ωB97M-V/SMD//B3LYP-D4 with no outer waters gives the aqueous conversion of [Ce(H2P2O7)(H2O)7]⁺ (capped square antiprismatic, doublet, ligand bound by 2 phosphoryl O, protonated at phosphoryl O ×2) to [Ce(H2P2O7)(H2O)6]⁺ (square antiprismatic, doublet, ligand bound by 2 phosphoryl O, protonated at phosphoryl O ×2) (balanced by liquid water; ligand, in any protonation state: pyrophosphate) (remark: not checked against measurements) a standard Gibbs energy change at 25 °C of 3.6 kJ mol⁻¹.
HSE06 ΔSCF on r2SCAN+rVV10 geometries gives a Cl atom (bonded to Mo) of intact adsorbed MoO2Cl2 on unpassivated diamond (100) 2×1 with symmetric dimers (coverage 0.99 per nm²) (remark: not checked against measurements; partly dissociated, with a bond stretched by over 18%) an E<sub>B</sub>(Cl 2p3/2) − E<sub>B</sub>(Cl 2p3/2, Cl bonded to Mo in MoO<sub>2</sub>Cl<sub>2</sub> gas) of -3.06 eV.
HSE06 on r2SCAN geometries gives Mg-doped 3C-SiC (F-43m) with 3.12% of the C sites substituted (1.5×10²¹ cm⁻³) (periodic array of neutral dopants, at the undoped r2SCAN lattice, site symmetry 3m, no spin-orbit coupling) (remark: not checked against measurements; another form is close in energy, and other methods may prefer it) a doping-induced shift of the lowest level of the split conduction band edge of -0.594 eV, a fraction of conduction-band-edge spectral weight in the lowest of the split levels of 9 %, a shift of the second-lowest split CBM level upon doping of -0.020 eV, a spectral weight of the second-lowest level of the split conduction band edge of 56 %, a doping-induced shift of the third-lowest CBM sublevel of 0.072 eV and a share of spectral weight in the third-lowest sublevel of the split CBM of 31 %.
harmonic transition-state theory on rev-vdW-DF2 predicts that Si<sub>3</sub>H<sub>8</sub>* + I* → SiH<sub>3</sub>SiH<sub>2</sub>SiH<sub>2</sub>* + HI* on Mo/Si-terminated tetragonal MoSi<sub>2</sub>(110) (remark: this method missed its lab check on barriers; a bond is so stretched that an adsorbate may be little more than its pieces) has a log10 of the site-normalized backward rate constant in s⁻¹ at unit coverages, 300 °C of 12.1.
LAK on r2SCAN geometries predicts that an O atom (bonded to 1 In and 2 Ga at 1.83 to 2.18 Å) (the lower in coupling of 2 such) in amorphous In-Ga-Zn oxide (In:Ga:Zn = 2:3:1) (defect-free, quenched sample 7) (remark: such values missed their lab check; a learned potential made the glass) has an electric quadrupole coupling constant C_Q of the O-17 nucleus of 2.84 MHz.
LAK ΔSCF on r2SCAN geometries predicts that a Zn atom (neighbours O at 1.95, 1.95 and 2.08 Å; H at 1.61 Å; nearest metal Zn at 2.72 Å; 1.61 Å from the defect) at interstitial H (charge -1; as H on metal; nearest metals Zn at 1.6 Å, Zn at 1.6 Å, In at 2.9 Å, In at 2.9 Å and In at 3.2 Å) in amorphous In-Zn-O with In:Zn = 1:1 (remark: not checked against measurements; a learned potential made the glass; usually not the lowest form at this charge; includes a lasting rearrangement of the glass; without the cell's charged background, about 0.2 eV higher per unit of positive charge) has a Zn 2p core-level binding energy shift relative to the Zn average in the defect-free film of 0.10 eV.
r2SCAN+rVV10 gives the ligand transfer Cl* + Hhfac → hfac* + HCl, which hands hfac to the added Co atom (originally bonded to 4 Cl) on (10-14) surface of CoCl<sub>2</sub> with one extra CoCl<sub>2</sub> unit (1.49 nm² cell) a transition-state Bader charge of the reacting Co atom of 1.27 e, a transition-state Bader charge of the reacting Cl atom of -0.50 e and a transition-state Bader charge of the reacting H atom of 0.52 e.
ωB97M-V/SMD//B3LYP-D4 gives the first transition state in the aqueous cleavage of the Si-N bond of Si(OPO(OH)2)(OH)2-NHSiH3 (a cluster model of nitride in phosphoric acid) by HF with HCl (3 further explicit waters, etchant at 1 mol/L, its parts already together, associative path; at this point: Si-F forms and H transfer) a Si(central)–N(leaving) Wiberg index of 0.56, an IAO net charge q(Si) of the central atom of 1.90 e, an IAO atomic charge on the departing N atom of -0.96 e and a Wiberg index for the partially formed Si-F bond of 0.15.
r2SCAN+rVV10 gives Ce on Mo's site in 2H-MoSe2 in P63/mmc a QTAIM charge of the Ce atom with the defect in the -1 charge state of 1.53 e and a QTAIM charge of the Ce atom with the defect in the -2 charge state of 1.50 e.
r2SCAN ΔSCF on HSE06 geometries predicts that a Hf atom (bonded to 6 O at 2.02 to 2.64 Å and 1 Si at 2.69 Å; 1.9 Å from the defect's centre; 1.1 Å into the monoclinic HfO2 from the interface) at an O vacancy (charge -1; spin moment 1 μB; 0.6 Å into the amorphous SiO2 from the interface) in a stack of m-HfO<sub>2</sub>(001)/a-SiO<sub>2</sub> heterostructure (remark: atoms' shifts narrowly missed their lab check; one small model of the interface; the mean of any spin-split line; the frozen core made Hf's shifts 21% too large in test molecules) has an E<sub>B</sub>(Hf 4f) − mean E<sub>B</sub>(Hf 4f, interior of defect-free monoclinic HfO<sub>2</sub>) of -1.58 eV.
ωB97M-V//ωB97X-D3(BJ) gives gaseous MgPh2 (name: diphenylmagnesium) (remark: not checked against measurements) a vertical ionization potential of 8.63 eV, an adiabatic ionization potential of 7.84 eV, an adiabatic electron affinity EA_ad of 0.47 eV and an anion vertical electron detachment energy (VEDE) of 1.05 eV.
r2SCAN with half a core hole predicts that a hydroxyl's O at interstitial H (charge +1) in a-InGaZnO (In:Ga:Zn = 2:1:2) (remark: such values missed their lab check; a learned potential made the glass; some sites aren't minima in HSE06; some sites include a lasting rearrangement of the glass) has a ΔE<sub>onset</sub> at the O K absorption edge (same atom, with defect minus without), mean over the 6 sites with 2 In + 1 Zn coordination of 2.06 eV, a ΔE<sub>onset</sub> at the O K absorption edge (same atom, with defect minus without), mean over the 4 sites with 1 In + 1 Zn coordination of 1.72 eV, a ΔE<sub>onset</sub> at the O K absorption edge (same atom, with defect minus without), mean over the 4 sites with 1 In + 2 Zn coordination of 2.25 eV, an average shift in the center of gravity of the O K-edge absorption spectrum relative to the same atom without the defect (28 sites) of 1.48 eV, a shift in the centre of gravity of the O K-edge absorption with respect to the same atom in the absence of the defect, minimum across 28 sites of 0.99 eV and an O K-edge absorption centroid shift relative to the same atom without the defect, maximum over 28 sites of 2.06 eV.